{"formula": "bare Ru(0001)", "case": "reaction [C6H6N]* + Ru(PhEt)(Et-chd) → [C6H6N]Ru(PhEt)* + Et-chd (Ru(PhEt)(Et-chd) = (1-ethyl-1,4-cyclohexadiene)(ethylbenzene)ruthenium) at a full inhibitor layer of aniline (bound by aniline → C6H6N* + ½ H2; 1.9 per nm²), less one molecule per cell,, 1.57 nm² cell, gas at 10 Pa", "xc": "transition-state theory on r2SCAN+rVV10", "remark": "not checked against measurements; from a constrained structure, not a true saddle; with estimated vibrations", "log10 of the pre-exponential factor for the reaction from the adsorbed state in s⁻¹ at 250 °C": 13.1, "log k (base 10, k in s⁻¹) for the surface reaction from the adsorbed state at 250 °C": -21.4}
{"formula": "a-SiO2 with a surface OH coverage of 4.1 per nm²", "case": "reaction O-[C6H15Si]* + MoCl5 → O-MoCl4* + [C6H15Si]Cl at a full inhibitor layer of butyl(dimethylamino)dimethylsilane (bound by SiMe2(nBu)(NMe2) + H* → SiC6H15* + C2H7N; 2.1 per nm²), less one molecule per cell,, supercell area 1.45 nm², p_gas = 10 Pa", "xc": "transition-state theory on r2SCAN+rVV10", "remark": "not checked against measurements; one patch of a glass that a learned potential made; the slab has a lower form; with estimated vibrations", "log10 of the pre-exponential factor for the reaction from the adsorbed state in s⁻¹ at 400 °C": 11.6, "log k (base 10, k in s⁻¹) for the surface reaction from the adsorbed state at 400 °C": -3.2}
{"formula": "clean (100)-oriented TiN surface", "case": "reaction Ru(EtCp)(dmpd) → Ru(dmpd)* + EtCp* (Ru(EtCp)(dmpd) = (2,4-dimethylpentadienyl)(ethylcyclopentadienyl)ruthenium) at a full inhibitor layer of butylphosphonic acid (bound by BuPO3H2 → PC4H10O3* + ½ H2; 5.6 per nm²), supercell area 1.78 nm², p_gas = 10 Pa", "xc": "transition-state theory on r2SCAN+rVV10", "remark": "not checked against measurements; a surface atom is drawn up, over an unknown barrier; from a constrained structure, not a true saddle; its electronic state is in doubt; with estimated vibrations", "log10 of the pre-exponential factor for the reaction from the adsorbed state in s⁻¹ at 250 °C": 13.9, "log k (base 10, k in s⁻¹) for the surface reaction from the adsorbed state at 250 °C": -93.3}
{"formula": "bare Mo(110) slab", "case": "reaction MoO2Cl2 → MoO2Cl2* (between the inhibitors) at a full inhibitor layer of butylamine (bound by BuNH2 → C4H10N* + ½ H2; 5.9 per nm²), supercell area 1.54 nm², p_gas = 10 Pa", "xc": "transition-state theory on r2SCAN+rVV10", "remark": "not checked against measurements; from a constrained structure, not a true saddle; the adsorbed precursor is ionized, so this holds only at about one per cell; the inhibitors move aside, over an unknown barrier; the top may be a constrained point on the way into the layer; with estimated vibrations", "log10 of the pre-exponential factor for the reaction from the adsorbed state in s⁻¹ at 400 °C": 12.2, "log k (base 10, k in s⁻¹) for the surface reaction from the adsorbed state at 400 °C": -3.0}
{"formula": "amorphous Si3N4 with surface densities of 4.3 NH2 and 4.3 NH per nm²", "case": "reaction Ru(tmm)(CO)3 → Ru(tmm)(CO)2* + CO (Ru(tmm)(CO)3 = tricarbonyl(trimethylenemethane)ruthenium) at a full inhibitor layer of benzenethiol (bound by PhSH + NH2* → C6H5S* + NH3; 3.4 per nm²), less one molecule per cell,, supercell area 1.16 nm², p_gas = 10 Pa", "xc": "transition-state theory on r2SCAN+rVV10", "remark": "not checked against measurements; an unconfirmed saddle; its edge-sharing tetrahedra may be unusually reactive; one patch of a glass that a learned potential made; the slab has a lower form; with estimated vibrations", "log10 of the pre-exponential factor for the reaction from the adsorbed state in s⁻¹ at 250 °C": 13.5, "log k (base 10, k in s⁻¹) for the surface reaction from the adsorbed state at 250 °C": -7.5}
{"formula": "bare Cu(111) slab", "case": "reaction Hf(OiPr)4 → Hf(OiPr)3* + OiPr* (Hf(OiPr)4 = tetraisopropoxohafnium), supercell area 1.48 nm², p_gas = 10 Pa", "xc": "transition-state theory on r2SCAN+rVV10", "remark": "this method missed its lab check on sticking probabilities", "log10 of the pre-exponential factor for the reaction from the adsorbed state in s⁻¹ at 250 °C": 11.8, "log k (base 10, k in s⁻¹) for the surface reaction from the adsorbed state at 250 °C": 6.6}
{"formula": "bare W(110)", "case": "reaction Hf(MeCp)2Me(OMe) → Hf(MeCp)2(OMe)* + Me* (Hf(MeCp)2Me(OMe) = methoxo(methyl)bis(methylcyclopentadienyl)hafnium) at a full inhibitor layer of butylphosphonic acid (bound by BuPO3H2 → PC4H10O3* + ½ H2; 5.4 per nm²), less one molecule per cell,, 1.48 nm² cell, gas at 10 Pa", "xc": "transition-state theory on r2SCAN+rVV10", "remark": "not checked against measurements; from a constrained structure, not a true saddle; the inhibitors move aside, over an unknown barrier; the reference layer relaxed to a lower form; with estimated vibrations", "log10 of the pre-exponential factor for the reaction from the adsorbed state in s⁻¹ at 250 °C": 9.7, "log k (base 10, k in s⁻¹) for the surface reaction from the adsorbed state at 250 °C": -49.8}
{"formula": "a-HfO2 with a surface OH coverage of 6.7 per nm²", "case": "reaction Hf(NMe2)4 → HfC8H24N4(H)* (in which the surface's O-H bond parts, with what it took from the surface in brackets; Hf(NMe2)4 = tetrakis(dimethylamido)hafnium) at a full inhibitor layer of methanesulfonic acid (bound by MeSO3H + OH* → CH3SO3* + H2O; 4.2 per nm²), supercell area 1.19 nm², p_gas = 10 Pa", "xc": "transition-state theory on r2SCAN+rVV10", "remark": "not checked against measurements; one patch of a glass that a learned potential made; other bonds change too; with estimated vibrations", "log10 of the pre-exponential factor for the reaction from the adsorbed state in s⁻¹ at 250 °C": 15.5, "log k (base 10, k in s⁻¹) for the surface reaction from the adsorbed state at 250 °C": -0.4}
{"formula": "a-Al2O3 with a surface OH coverage of 7.2 per nm²", "case": "reaction Mo(cht)(CO)3 → Mo(cht)(CO)2* + CO (Mo(cht)(CO)3 = tricarbonyl(cycloheptatriene)molybdenum) at a full inhibitor layer of aniline (bound by aniline + OH* → C6H6N* + H2O; 4.5 per nm²), less one molecule per cell,, supercell area 1.11 nm², p_gas = 10 Pa", "xc": "transition-state theory on r2SCAN+rVV10", "remark": "not checked against measurements; from a constrained structure, not a true saddle; one patch of a glass that a learned potential made; the slab has a lower form; with estimated vibrations", "log10 of the pre-exponential factor for the reaction from the adsorbed state in s⁻¹ at 250 °C": 11.8, "log k (base 10, k in s⁻¹) for the surface reaction from the adsorbed state at 250 °C": -32.9}
{"formula": "H-passivated Si(110) with a single H bonded to every outermost Si atom", "case": "reaction Si-H* + SiHCl3 → Si-SiCl3* + H2, supercell area 1.25 nm², p_gas = 10 Pa", "xc": "transition-state theory on r2SCAN+rVV10", "remark": "this method missed its lab check on sticking probabilities; with estimated vibrations", "log10 of the pre-exponential factor for the reaction from the adsorbed state in s⁻¹ at 250 °C": 11.9, "log k (base 10, k in s⁻¹) for the surface reaction from the adsorbed state at 250 °C": -12.2}
{"formula": "Cu2O(100) with 5.6 bridging OH per 100 Å² (model for the native oxide on copper)", "case": "reaction O-H* + RuCp2 → O-Ru(C5H5)* + CpH (RuCp2 = bis(cyclopentadienyl)ruthenium), supercell area 1.43 nm², p_gas = 10 Pa", "xc": "transition-state theory on r2SCAN+rVV10", "remark": "this method missed its lab check on sticking probabilities; with estimated vibrations", "log10 of the pre-exponential factor for the reaction from the adsorbed state in s⁻¹ at 250 °C": 12.8, "log k (base 10, k in s⁻¹) for the surface reaction from the adsorbed state at 250 °C": -6.5}
{"formula": "amorphous WO3 with 4.1 OH per nm² (a model of tungsten's native oxide)", "case": "reaction Hf(OiPr)4 → Hf(OiPr)3* + OiPr* (Hf(OiPr)4 = tetraisopropoxohafnium), 1.46 nm² cell, gas at 10 Pa", "xc": "transition-state theory on r2SCAN+rVV10", "remark": "this method missed its lab check on sticking probabilities; one patch of a glass that a learned potential made; with estimated vibrations", "log10 of the pre-exponential factor for the reaction from the adsorbed state in s⁻¹ at 250 °C": 13.1, "log k (base 10, k in s⁻¹) for the surface reaction from the adsorbed state at 250 °C": 3.5}